Relaxed structures from a DFT study of interstitial Zn at the Ga core of the 30° Shockley partial in GaP (F-43m)

They can include metastable forms and reference structures, such as a clean host or a free molecule. Learned potentials proposed many of the starting structures, and made any amorphous part.

The defect in the dipole's cell (Ga288P288Zn), relaxed in r2SCAN:
577
Lattice="20.6184 -18.908 0.9328 19.5518 18.908 -0.8187 0 0 15.4207" pbc="T T T"
P 12.012 9.027 -0.344
Ga 27.622 9.841 -0.271
P 16.53 5.887 -0.178
Ga 25.43 6.686 -0.186
P 18.738 9.029 -0.157
P 25.411 9.036 -0.194
Ga 14.254 9.806 -0.227
P 14.281 12.179 -0.206
P 21.069 2.741 -0.063
Ga 16.589 3.526 -0.115
Ga 23.274 3.538 -0.081
P 23.22 5.892 -0.139
Ga 18.757 6.669 -0.143
Ga 20.964 9.816 -0.148
P 20.971 12.174 -0.116
Ga 16.526 12.954 -0.13
Ga 23.196 12.965 -0.139
P 23.218 15.32 -0.066
Ga 14.613 0.375 0.034
P 16.583 15.318 -0.048
Ga 18.826 16.123 -0.019
P 12.456 -0.454 0.076
Ga 21.194 0.385 0.05
Ga 25.814 -2.77 0.247
Ga 12.494 -2.812 0.261
P 28.161 -6.688 0.397
Ga 10.326 -6.061 0.448
P 30.414 -3.492 0.419
Ga 30.401 -5.887 0.492
P 10.349 -3.755 0.453
P 8.074 -6.734 0.577
Ga 5.881 -2.783 0.702
Ga 32.677 -2.758 0.782
P 5.921 -0.416 0.881
Ga 3.77 0.408 0.947
P 32.784 -0.363 1.087
P 39.602 -0.414 1.064
Ga 37.43 0.407 1.114
P 4.06 2.762 1.165
Ga 6.347 3.504 1.246
P 6.388 5.88 1.331
Ga 33.17 3.618 1.428
P 33.2 5.956 1.479
Ga 8.643 6.636 1.499
P 9.217 -0.624 1.626
P 10.987 2.675 1.616
P 30.948 2.884 1.601
Ga 28.748 6.741 1.619
P 28.746 9.076 1.634
Ga 10.892 9.833 1.561
Ga 13.211 3.508 1.726
P 13.161 5.877 1.655
P 26.552 5.908 1.734
Ga 15.395 6.665 1.735
P 15.383 9.032 1.713
Ga 24.3 9.822 1.742
P 17.728 2.743 1.837
Ga 26.588 3.555 1.799
P 19.884 5.888 1.793
Ga 22.102 6.677 1.789
P 22.08 9.032 1.776
Ga 17.619 9.812 1.768
P 17.635 12.175 1.8
P 24.301 12.174 1.771
Ga 19.867 12.963 1.821
P 28.854 -0.409 1.92
P 24.393 2.747 1.853
Ga 19.942 3.53 1.852
P 19.91 15.324 1.898
Ga 22.14 16.128 1.884
P 15.692 -0.41 1.995
P 22.312 -0.409 1.993
Ga 11.321 0.34 1.956
Ga 17.881 0.387 1.976
Ga 24.509 0.391 1.971
P 18.009 -16.138 2.116
Ga 20.241 -15.339 2.091
P 20.233 -3.549 2.115
Ga 15.788 -2.767 2.119
Ga 22.451 -2.767 2.121
P 20.296 -12.981 2.165
Ga 15.871 -12.176 2.218
Ga 22.533 -12.198 2.181
P 15.869 -9.826 2.247
P 22.549 -9.836 2.206
Ga 18.092 -9.044 2.204
P 18.069 -6.689 2.191
P 24.775 -6.698 2.228
Ga 13.625 -5.928 2.248
Ga 20.29 -5.907 2.177
P 13.594 -3.577 2.195
P 26.963 -3.549 2.215
Ga 24.787 -9.065 2.256
Ga 27.009 -5.918 2.299
Ga 9.216 -2.903 2.323
Ga 29.192 -2.744 2.269
P 29.278 -9.882 2.393
Ga 11.432 -9.095 2.359
P 11.431 -6.768 2.372
Ga 30.871 0.657 2.387
P 31.53 -6.686 2.451
Ga 6.968 -5.943 2.523
Ga 33.778 -5.922 2.638
P 6.981 -3.599 2.583
P 33.825 -3.541 2.711
Ga 7.239 0.326 2.749
Ga 36.095 -2.786 2.812
P 2.679 -0.411 2.852
Ga 0.507 0.403 2.905
P 36.281 -0.416 2.996
Ga 34.122 0.439 3.133
P 7.515 2.677 3.161
P 34.24 2.792 3.325
Ga 32.096 6.743 3.431
Ga 9.796 3.421 3.484
P 9.777 5.821 3.453
P 29.858 6.025 3.543
P 12.015 9.033 3.513
Ga 29.862 3.709 3.56
Ga 12.012 6.648 3.558
Ga 14.254 9.82 3.626
Ga 27.631 9.846 3.581
P 14.275 12.197 3.647
P 14.365 2.736 3.694
P 27.715 2.76 3.713
Ga 16.587 3.527 3.744
P 16.532 5.889 3.679
P 23.225 5.893 3.716
Ga 18.759 6.671 3.714
Ga 25.436 6.694 3.667
P 18.742 9.031 3.698
P 25.416 9.044 3.659
Ga 20.968 9.819 3.707
P 20.979 12.178 3.737
Ga 16.521 12.967 3.726
Ga 23.205 12.973 3.712
P 21.068 2.742 3.794
Ga 23.273 3.537 3.775
P 16.572 15.333 3.809
P 23.245 15.329 3.778
Ga 18.819 16.128 3.838
P 12.355 -0.424 3.944
P 18.987 -0.403 3.924
P 25.595 -0.413 3.927
Ga 14.54 0.379 3.889
Ga 21.189 0.386 3.909
Ga 27.773 0.382 3.872
P 21.329 -16.14 4.009
Ga 23.58 -15.347 4.029
Ga 19.105 -2.76 4.032
Ga 16.919 -15.333 4.059
P 16.964 -12.977 4.131
P 23.642 -12.985 4.108
Ga 19.193 -12.192 4.101
P 19.202 -9.833 4.129
Ga 21.431 -9.053 4.131
P 21.412 -6.693 4.113
Ga 16.949 -5.901 4.118
Ga 23.641 -5.917 4.141
P 23.584 -3.556 4.071
P 16.895 -3.546 4.061
Ga 12.458 -2.781 4.103
Ga 25.807 -2.768 4.11
Ga 25.894 -12.224 4.181
P 25.917 -9.849 4.194
Ga 14.758 -9.039 4.185
P 14.734 -6.69 4.179
P 28.167 -6.683 4.25
P 12.541 -9.828 4.281
Ga 28.16 -9.069 4.296
Ga 10.303 -5.953 4.285
Ga 30.406 -5.861 4.342
P 10.281 -3.619 4.275
P 30.43 -3.461 4.257
P 8.078 -6.721 4.428
Ga 5.916 -2.762 4.548
Ga 32.718 -2.76 4.652
P 6.03 -0.402 4.674
Ga 3.85 0.391 4.752
P 39.563 -0.408 4.929
Ga 30.988 0.628 4.878
P 33.038 -0.422 5.038
Ga 37.367 0.402 4.984
P 4.08 2.753 5.007
Ga 6.366 3.486 5.084
P 6.397 5.87 5.173
Ga 33.184 3.637 5.285
P 33.209 5.972 5.334
Ga 8.648 6.638 5.347
P 30.985 2.89 5.438
Ga 10.892 9.841 5.415
P 9.083 -0.553 5.539
P 10.979 2.683 5.482
P 13.16 5.881 5.512
Ga 28.749 6.758 5.496
P 28.743 9.095 5.501
Ga 13.198 3.51 5.586
Ga 26.591 3.561 5.629
P 19.884 5.887 5.65
P 26.554 5.916 5.589
Ga 15.393 6.669 5.589
Ga 22.104 6.676 5.644
P 15.385 9.037 5.564
P 22.082 9.032 5.631
Ga 17.621 9.816 5.62
Ga 24.301 9.825 5.597
P 17.641 12.18 5.648
P 24.301 12.175 5.625
P 17.723 2.744 5.695
P 24.395 2.749 5.708
Ga 19.94 3.528 5.711
Ga 19.876 12.97 5.672
P 19.929 15.331 5.744
Ga 22.166 16.135 5.73
P 29.04 -0.359 5.77
Ga 11.166 0.33 5.847
Ga 17.847 0.387 5.833
Ga 24.493 0.393 5.838
Ga 20.232 -15.345 5.946
P 15.638 -0.4 5.856
P 22.302 -0.409 5.855
P 17.994 -16.142 5.972
P 20.295 -12.984 6.02
Ga 22.533 -12.199 6.036
P 18.068 -6.685 6.046
Ga 20.289 -5.905 6.033
P 20.23 -3.548 5.972
Ga 15.759 -2.756 5.977
Ga 22.447 -2.766 5.978
Ga 15.877 -12.167 6.075
P 15.872 -9.819 6.102
P 22.553 -9.836 6.061
Ga 24.792 -9.059 6.108
Ga 18.094 -9.039 6.061
P 24.785 -6.691 6.081
Ga 13.606 -5.899 6.105
P 13.555 -3.547 6.051
P 26.99 -3.531 6.064
Ga 29.224 -2.707 6.111
P 29.28 -9.88 6.246
Ga 11.414 -9.035 6.217
P 11.392 -6.688 6.228
Ga 27.021 -5.903 6.151
Ga 9.168 -2.758 6.206
P 31.528 -6.678 6.304
Ga 6.966 -5.937 6.375
P 6.98 -3.601 6.437
Ga 33.779 -5.925 6.507
P 33.824 -3.553 6.595
Ga 7.268 0.356 6.635
Ga 36.09 -2.776 6.681
P 2.753 -0.405 6.684
Ga 0.559 0.399 6.74
P 36.265 -0.409 6.908
Ga 34.08 0.437 7.012
P 7.493 2.71 7.032
P 34.241 2.793 7.183
Ga 9.774 3.441 7.333
P 9.774 5.836 7.31
Ga 32.092 6.746 7.279
Ga 29.872 3.625 7.394
P 29.874 5.969 7.391
Ga 12.01 6.651 7.414
P 12.016 9.037 7.367
Ga 27.627 9.866 7.441
P 16.527 5.889 7.533
Ga 25.437 6.695 7.522
P 25.417 9.048 7.516
Ga 14.258 9.813 7.482
P 14.286 12.184 7.503
P 14.353 2.737 7.552
P 27.704 2.782 7.559
Ga 16.577 3.526 7.601
Ga 23.28 3.539 7.63
P 23.225 5.895 7.574
Ga 18.755 6.672 7.568
P 18.741 9.033 7.552
Ga 20.968 9.822 7.561
P 20.982 12.182 7.592
Ga 16.53 12.962 7.578
Ga 23.209 12.977 7.569
P 23.251 15.335 7.639
Ga 27.851 0.435 7.656
P 21.072 2.743 7.651
P 16.593 15.325 7.656
Ga 18.84 16.127 7.688
P 12.28 -0.413 7.826
P 18.981 -0.402 7.774
P 25.661 -0.4 7.753
Ga 14.484 0.38 7.768
Ga 21.188 0.386 7.768
P 21.341 -16.142 7.856
Ga 23.592 -15.354 7.871
Ga 16.915 -15.334 7.92
P 16.885 -3.543 7.909
P 23.597 -3.549 7.921
Ga 19.098 -2.759 7.884
P 16.967 -12.976 7.986
P 23.648 -12.99 7.958
Ga 19.195 -12.192 7.956
Ga 25.899 -12.223 8.022
P 19.207 -9.832 7.982
P 25.918 -9.848 8.043
Ga 21.436 -9.051 7.985
Ga 14.753 -9.034 8.037
P 14.726 -6.684 8.026
P 21.419 -6.69 7.965
Ga 16.943 -5.899 7.97
Ga 23.648 -5.912 7.992
Ga 12.423 -2.761 7.977
Ga 25.822 -2.758 7.953
P 12.533 -9.817 8.123
Ga 28.161 -9.068 8.149
P 28.167 -6.682 8.104
P 30.422 -3.462 8.114
Ga 10.271 -5.878 8.168
Ga 30.405 -5.859 8.198
P 10.222 -3.527 8.173
P 8.068 -6.703 8.29
Ga 5.931 -2.775 8.405
Ga 32.693 -2.732 8.517
P 6.097 -0.414 8.544
Ga 3.902 0.394 8.619
P 39.626 -0.412 8.769
Ga 37.44 0.401 8.815
P 32.89 -0.373 8.899
P 4.081 2.76 8.863
Ga 6.35 3.529 8.937
P 6.391 5.899 9.03
Ga 33.182 3.622 9.143
P 33.208 5.961 9.181
Ga 8.647 6.646 9.206
P 10.951 2.68 9.332
P 30.961 2.91 9.326
Ga 28.757 6.749 9.329
P 28.746 9.088 9.346
Ga 10.894 9.842 9.271
Ga 13.182 3.498 9.444
P 13.153 5.872 9.369
P 26.56 5.917 9.444
Ga 15.388 6.662 9.446
P 15.383 9.03 9.422
P 17.719 2.743 9.548
Ga 26.601 3.563 9.494
P 19.881 5.888 9.503
Ga 22.1 6.678 9.497
P 22.08 9.034 9.486
Ga 17.619 9.813 9.476
Ga 24.3 9.827 9.453
P 17.641 12.178 9.506
P 24.301 12.179 9.486
Ga 19.875 12.969 9.528
P 28.896 -0.402 9.632
P 24.408 2.75 9.565
Ga 19.936 3.53 9.562
P 19.93 15.331 9.604
Ga 22.167 16.136 9.59
P 15.639 -0.404 9.702
P 22.342 -0.405 9.7
Ga 11.11 0.333 9.748
Ga 17.842 0.386 9.679
Ga 24.55 0.394 9.676
P 18.013 -16.141 9.822
Ga 20.245 -15.345 9.796
P 20.239 -3.545 9.819
Ga 15.754 -2.759 9.828
Ga 22.459 -2.764 9.828
Ga 30.95 0.632 9.771
P 20.302 -12.984 9.873
Ga 15.875 -12.171 9.926
Ga 22.538 -12.201 9.887
P 15.874 -9.821 9.95
P 22.554 -9.838 9.915
Ga 18.096 -9.04 9.911
P 18.072 -6.685 9.894
P 24.781 -6.696 9.935
Ga 20.294 -5.903 9.883
P 13.55 -3.551 9.903
P 26.975 -3.545 9.921
Ga 24.792 -9.064 9.96
Ga 13.604 -5.901 9.958
Ga 27.015 -5.914 10.006
Ga 29.204 -2.738 9.972
P 29.281 -9.874 10.103
Ga 11.413 -9.034 10.06
P 11.39 -6.688 10.073
P 31.533 -6.676 10.158
Ga 6.967 -5.933 10.243
Ga 9.174 -2.756 10.187
P 6.98 -3.595 10.313
Ga 33.786 -5.93 10.353
P 33.843 -3.559 10.426
Ga 36.113 -2.789 10.524
P 2.77 -0.403 10.542
Ga 7.198 0.376 10.516
Ga 0.571 0.398 10.598
P 36.342 -0.426 10.723
P 9.261 -0.535 10.815
Ga 34.17 0.375 10.793
P 7.456 2.729 10.878
P 34.256 2.756 11.025
Ga 32.105 6.745 11.123
Ga 9.746 3.425 11.185
P 9.766 5.825 11.169
P 12.013 9.03 11.223
Ga 29.886 3.712 11.273
P 29.868 6.028 11.257
Ga 12.003 6.642 11.27
Ga 14.255 9.81 11.338
Ga 27.629 9.844 11.294
P 14.354 2.721 11.406
P 27.73 2.794 11.431
P 16.526 5.884 11.389
P 23.224 5.894 11.424
Ga 18.754 6.669 11.423
Ga 25.434 6.694 11.374
P 18.738 9.03 11.407
P 25.414 9.043 11.37
Ga 20.966 9.819 11.417
P 14.281 12.183 11.359
P 20.977 12.179 11.449
Ga 16.526 12.957 11.436
Ga 23.203 12.973 11.427
Ga 27.827 0.443 11.549
P 21.069 2.743 11.499
Ga 16.575 3.522 11.456
Ga 23.274 3.538 11.478
P 16.584 15.322 11.517
P 23.242 15.332 11.502
Ga 18.83 16.126 11.544
P 18.996 -0.404 11.608
Ga 14.534 0.362 11.64
Ga 21.197 0.386 11.601
P 21.341 -16.142 11.714
Ga 23.589 -15.353 11.729
Ga 19.106 -2.76 11.731
P 12.344 -0.425 11.704
P 25.654 -0.403 11.655
Ga 16.92 -15.34 11.766
P 16.969 -12.981 11.836
P 23.648 -12.988 11.815
Ga 19.197 -12.193 11.807
P 19.206 -9.833 11.835
Ga 21.436 -9.051 11.838
P 21.418 -6.69 11.819
Ga 16.951 -5.903 11.818
Ga 23.649 -5.913 11.848
P 16.897 -3.549 11.752
P 23.598 -3.549 11.778
Ga 12.446 -2.775 11.847
Ga 25.826 -2.765 11.817
Ga 25.895 -12.214 11.883
P 25.918 -9.841 11.903
Ga 14.761 -9.039 11.885
P 14.737 -6.692 11.87
P 12.544 -9.827 11.96
Ga 28.162 -9.065 12.006
P 28.171 -6.678 11.959
Ga 10.3 -5.954 12.05
P 30.437 -3.454 11.969
P 8.075 -6.725 12.147
Ga 30.41 -5.859 12.051
P 10.268 -3.624 12.076
Ga 5.917 -2.771 12.269
Ga 31.072 0.659 12.261
Ga 32.732 -2.768 12.355
P 6.039 -0.405 12.43
Ga 3.858 0.397 12.51
P 39.606 -0.411 12.622
Ga 37.417 0.402 12.677
P 4.068 2.762 12.728
P 33.084 -0.427 12.751
Ga 6.337 3.53 12.796
P 6.386 5.898 12.892
Ga 33.21 3.62 12.978
P 33.214 5.958 13.03
Ga 8.643 6.642 13.06
Ga 10.892 9.837 13.124
P 10.932 2.645 13.189
P 31.005 2.861 13.171
P 13.145 5.854 13.223
Ga 28.745 6.75 13.202
P 28.745 9.082 13.21
Ga 13.177 3.473 13.295
Ga 26.577 3.566 13.342
P 26.549 5.916 13.298
Ga 15.382 6.652 13.301
P 15.378 9.022 13.277
P 22.077 9.029 13.341
Ga 17.615 9.806 13.332
Ga 24.296 9.817 13.308
P 24.293 12.166 13.341
P 17.73 2.742 13.399
P 24.387 2.75 13.415
Ga 19.943 3.53 13.415
P 19.883 5.888 13.357
Ga 22.101 6.675 13.351
P 17.636 12.17 13.362
Ga 19.869 12.963 13.384
Ga 22.146 16.131 13.446
P 15.713 -0.415 13.547
Ga 17.896 0.387 13.53
Ga 24.489 0.395 13.534
P 19.916 15.324 13.459
P 22.301 -0.411 13.551
P 29.138 -0.352 13.576
Ga 11.147 0.302 13.633
P 18.007 -16.141 13.679
Ga 20.242 -15.343 13.652
P 20.299 -12.982 13.728
Ga 22.536 -12.198 13.743
P 18.07 -6.688 13.749
Ga 20.291 -5.907 13.738
P 13.593 -3.58 13.748
P 20.233 -3.549 13.673
Ga 15.788 -2.771 13.681
Ga 22.45 -2.768 13.682
Ga 15.88 -12.173 13.777
P 15.874 -9.824 13.804
P 22.554 -9.834 13.77
Ga 24.793 -9.058 13.82
Ga 18.095 -9.042 13.765
P 24.787 -6.687 13.793
Ga 13.628 -5.929 13.811
P 26.998 -3.524 13.779
Ga 29.245 -2.736 13.846
Ga 11.432 -9.098 13.912
P 11.434 -6.772 13.921
Ga 27.026 -5.902 13.862
P 29.278 -9.878 13.959
P 31.529 -6.682 14.014
Ga 6.959 -5.96 14.093
Ga 9.18 -2.906 14.064
Ga 33.782 -5.937 14.215
P 6.956 -3.62 14.171
P 33.832 -3.563 14.298
Ga 36.101 -2.794 14.388
P 2.713 -0.407 14.403
Ga 7.067 0.375 14.422
Ga 0.534 0.402 14.453
P 36.322 -0.427 14.608
Ga 34.17 0.436 14.68
P 7.457 2.715 14.736
P 9.157 -0.619 14.752
P 34.256 2.792 14.895
Zn 31.022 0.398 14.982
Ga 9.76 3.424 15.047
P 9.765 5.822 15.023
Ga 32.102 6.718 14.982
Ga 29.849 3.631 15.109
P 29.872 5.966 15.098
Ga 12.005 6.64 15.123
P 14.37 2.726 15.255
P 27.683 2.779 15.27
Ga 27.779 0.432 15.406
P 18.998 -0.406 15.482
P 25.613 -0.414 15.463
P 21.332 -16.14 15.572
Ga 16.93 -15.33 15.628
Ga 23.58 -15.347 15.59
P 16.904 -3.555 15.617
P 23.589 -3.553 15.631
Ga 19.111 -2.763 15.592
P 16.967 -12.974 15.695
P 23.642 -12.985 15.672
Ga 19.196 -12.19 15.665
Ga 25.892 -12.222 15.747
P 19.203 -9.831 15.692
Ga 14.76 -9.053 15.745
Ga 21.433 -9.051 15.694
P 14.741 -6.704 15.735
P 21.414 -6.691 15.675
Ga 16.954 -5.909 15.679
Ga 23.644 -5.916 15.704
P 12.544 -9.854 15.83
P 25.914 -9.849 15.762
Ga 28.157 -9.073 15.863
